| crystal | space group | method | remark | energy of formation [eV/atom] |
|---|---|---|---|---|
| Zr₂Se₃ | R3̄, no. 148 | MS-B86bl | doubtful: it includes the strain energy of another functional's geometry | -1.3 |